{"formula": "C2H10N2OS3W", "sg": "P21/c", "xc": "rSCAN", "theoretical smallest direct gap [eV]": 2.897}
{"formula": "Heusler FeCo2Ge", "xc": "DFT (LDA)", "mean Fermi velocity ⟨vF⟩ [10⁵ m/s]": 1.814, "spin polarisation near the Fermi level [%]": -71.27, "highest spin magnetic moment among all atomic sites [Bohr magnetons]": 2.655}
{"formula": "Te2Se", "sg": "R3m", "xc": "HSE06+D3", "theoretical band gap Eg [eV]": 0.79}
{"formula": "VW3Se6Te2", "sg": "P-6m2", "xc": "rev-vdW-DF2", "spin polarisation near the Fermi level [%]": -20.29, "highest spin magnetic moment among all atomic sites [Bohr magnetons]": 0.758}
{"formula": "CdI2-type vanadium ditelluride", "case": "non-spin-polarized", "xc": "r²SCAN+D3(BJ)", "density of states N(E) averaged over approximately EF ± 0.4 eV [states/eV per atom]": 0.733, "energy relative to the solution obtained from ferromagnetic initial spins [meV per V atom]": 229.6}
{"formula": "MgZn3Hg2Te6", "sg": "C2", "case": "+0.8% isotropic strain within the (001) plane", "xc": "DFT-PBEsol", "electron effective mass m* [mₑ]": 0.06}
{"formula": "Pd4NiAgSn2", "sg": "P4/nmm", "xc": "DFT-r2SCAN", "heat of formation [eV/atom]": -0.34}
{"formula": "C2H6S2", "sg": "P212121", "xc": "r²SCAN+D3(BJ)", "lattice parameter a [Å]": 5.367, "lattice parameter b [Å]": 7.112, "lattice parameter c [Å]": 11.70, "density [g/cm3]": 1.401, "mean nearest-neighbor separation [Å]": 1.192, "shortest bond length from C to its first coordination sphere [Å]": 1.088}
{"formula": "LaSiBi2", "sg": "P4/mmm", "xc": "MS-PBEl", "theoretical band gap Eg [eV]": 0.00}
{"formula": "ordered AgZnAl0.5Ga0.5Se3", "sg": "P1", "case": "-4.5% [010] uniaxial strain, lateral dimensions fixed", "xc": "r²SCAN+D3(BJ)", "electron effective mass m* [mₑ]": 0.14}
{"formula": "TiNb5Ge3", "sg": "R3", "xc": "DFT-PBEsol", "density of states N(E) averaged over approximately EF ± 0.2 eV [states/eV per atom]": 0.541}
{"formula": "Sr4Ru2CoNiSi4", "sg": "Aem2", "xc": "optPBE-vdW", "remark": "doubtful: it includes the strain energy of another functional's geometry", "energy relative to the ordered I-42m structure [meV per atom]": 6.936}
{"formula": "VWMo2Se8", "sg": "Imm2", "xc": "r²SCAN+D3(BJ)", "heat of formation [eV/atom]": -0.72}
{"formula": "Ca3V2O8", "sg": "C2/m", "xc": "DFT-r2SCAN", "hole effective mass mh* harmonically averaged over directions [mₑ]": 2.352}
{"formula": "Ta7Mo", "sg": "R-3m", "xc": "PET-OMat-S (machine-learned potential)", "lowest zone-centre optic mode frequency (negative when imaginary) [cm⁻¹]": 74.65}
{"formula": "MnGeSe4", "sg": "C2/m", "xc": "r²SCAN+rVV10", "density of states N(E) averaged over approximately EF ± 0.2 eV [states/eV per atom]": 0.219, "spin polarisation near the Fermi level [%]": 18.09, "VRH shear modulus G [GPa]": 19.19, "VRH-averaged elastic modulus E [GPa]": 48.98, "highest spin magnetic moment among all atomic sites [Bohr magnetons]": 3.259, "VRH Poisson's ratio": 0.276}